DFT results

formula; symmetry; case; method; remark; result
(100)-oriented Si0.5Ge0.5 in the 2×1 dimer reconstruction with one chemisorbed H at every dimer atom; -; "C atom (in C5H11O2; bonded to H, 2 O and C) of reacted tBuCOOH (turned into C5H11O2 (with H from the slab, on Si)), surface concentration Γ = 0.82 nm⁻²"; r2SCAN ΔSCF on r2SCAN+rVV10 geometries; "not checked against measurements; one random arrangement of the alloy; other products may be lower"; "core-level C 1s binding-energy shift (relative to C bonded to 2 O and C in gaseous tBuCOOH) -2.26 eV; initial-state part of the C 1s shift (relative to C bonded to 2 O and C in gaseous tBuCOOH) -0.27 eV; final-state (screening) part of the C 1s shift (relative to C bonded to 2 O and C in gaseous tBuCOOH) -1.99 eV"
reaction CHCHCCHCH* → CHCHC* + C2H2* on Ni-terminated δ-Ni2Si(100) (axes b < a < c); -; -; harmonic transition-state theory on RPBE//rev-vdW-DF2; -; "base-10 logarithm of the forward reaction rate constant in s⁻¹ at 200 °C -3.1; base-10 logarithm of the forward reaction rate constant in s⁻¹ at 300 °C -0.3; base-10 logarithm of the forward reaction rate constant in s⁻¹ at 400 °C 1.7; log10 of the reverse rate constant in s⁻¹ at 300 °C, per site at unit coverages 4.0"
surface reaction CH3C(O)CHCHCHCHCH(ads) + O(ads) → CH2C(O)CHCHCHCHCH(ads) + OH(ads) on Mo(110); -; -; r2SCAN+rVV10//rev-vdW-DF2; not checked against measurements; energy of reaction with all species adsorbed separately 0.48 eV
amorphous hydrogenated silicon carbonitride (a-SiCN:H) containing 39 at.% hydrogen (Si36N22C28H54 model); -; one Kr atom, at the minimum-energy site of one simulation cell, centre 2.82 Å from the closest atom of the guest-free glass, closest contact Kr···H = 2.85 Å; r2SCAN+rVV10; "not checked against measurements; the glass is a bond-switching model"; "incorporation energy relative to the isolated gas species (negative if bound) -0.29 eV; change in zero-point energy on dissolution 0.01 eV"
amorphous InGaZnO_x (In/Ga/Zn molar ratio 3/1/2); -; "Ga atom (bonded to 4 O; 2.82 Å from the defect) at interstitial H (charge +1; as a hydroxyl; nearest metals In at 2.6 Å, In at 2.7 Å, In at 2.8 Å, Ga at 2.8 Å and In at 2.9 Å)"; DFT-r2SCAN; "not checked against measurements; a learned potential made the glass; without the cell's charged background, about 0.2 eV higher per unit of positive charge; with the core hole its sign may differ"; "initial-state contribution to the Ga 1s binding energy shift from the average over Ga atoms in the defect-free film -0.04 eV; initial-state Ga 1s core-level binding energy shift relative to the same atom in the defect-free structure 0.21 eV"
gas-phase reaction SeH(OMe) → Se + MeOH; -; -; transition-state theory on r2SCAN-D4//PBE0-D3(BJ); "not checked against measurements; the products need a change of spin"; "log10 of the high-pressure-limit unimolecular rate constant k∞ in s⁻¹ at 200 °C -4.7; log10 of the high-pressure-limit unimolecular rate constant k∞ in s⁻¹ at 300 °C -1.6; log10 of the high-pressure-limit unimolecular rate constant k∞ in s⁻¹ at 400 °C 0.6"
Ti-doped monoclinic Hf0.5Zr0.5O2 (P21/c) with 18.8% of cation sites substituted; -; zero stress, one Hf13Zr13Ti6O64 special quasirandom structure (SQS); DFT-HSE06; -; "one third of the trace of the static dielectric tensor at fixed strain 21.6; smallest principal component of the clamped static dielectric tensor 16.6; intermediate principal low-frequency dielectric constant at constant strain, ionic plus electronic 21.7; largest principal static εr at constant strain 26.4"
a 2-atom Mo cluster on α-cristobalite SiO2(101) with 2.4 OSiMe3 and 2.4 OH per nm²; -; lowest form found, unreacted with the surface; r2SCAN+rVV10; "this method missed its lab check; an atom lies within the surface; may include a change of the surface itself; rests on an intact structure that is metastable against reacting with the surface"; "per-atom dissociation energy of the supported cluster into isolated adatoms 1.32 eV; E_(N−1) + E1 − EN (adsorbed clusters and isolated adatom) 2.64 eV"
Rh; Fm-3m; adsorbed atomic O on the (111) surface, unreconstructed, with the A step (close-packed, with a square microfacet), on the vicinal (557) surface with terraces 13.1 Å wide, one O per 8.0 Å of step; RPBE on rescaled PBEsol geometries; not checked against measurements; "step-edge binding energy Eb (most favourable terrace site to most favourable step site, positive for attraction to the step) 0.27 eV; step energy change Δβ per unit length (O moved from terrace to step) -33 meV/Å; log10 enrichment factor of the preferred step site over the preferred terrace site from dilute-limit Boltzmann statistics at 25 °C 4.5; log10 enrichment factor of the preferred step site over the preferred terrace site from dilute-limit Boltzmann statistics at 200 °C 2.8; log10 enrichment factor of the preferred step site over the preferred terrace site from dilute-limit Boltzmann statistics at 400 °C 2.0"
gas-phase ion-pair formation e⁻ + Zr(iPr)(OMe)3 → Zr(iPr)(OMe)2⁺ (rearranged) + OCH3⁻ + e⁻; -; -; ωB97M-V//ωB97X-D3(BJ); not checked against measurements; thermochemical threshold at 0 K 9.01 eV
Pd(111) with one top-layer Pd atom replaced by Ta; -; -; r2SCAN+rVV10 on rescaled rev-vdW-DF2 geometries; the same calculation in rev-vdW-DF2 missed its lab check on pure metals; "Ta_Pd defect formation energy with chemical potentials from solid Ta and solid Pd -2.37 eV; E_segr from a like site at 4.5 Å depth to this site (negative if exothermic) 0.87 eV"
RuAl (ruthenium aluminide); Pm-3m; tensile axis ∥ [221], all other σij = 0; DFT-r2SCAN; "not checked against measurements; run without spin, though a magnetic state lies lower at the highest stress; in r2SCAN an instability sets in before the peak"; ε_eng at peak tensile stress 17.5 %